Computed values

Q: What does r2SCAN give for an In atom (bonded to 5 O; 3.53 Å from the defect) at an O vacancy holding two H (charge 0; as two H on metals; the missing O was bonded to 4 In; nearest metals In at 2.0 Å, In at 2.2 Å, In at 2.3 Å, In at 2.4 Å and In at 3.3 Å) in am-In2O3 (remark: not checked against measurements; a learned potential made the glass; with the core hole its sign may differ)?
A: The In 1s BE shift (initial state only) vs. mean In BE of the defect-free film is -0.03 eV and the initial-state In 1s core-level binding energy shift relative to the same atom in the defect-free structure is 0.03 eV.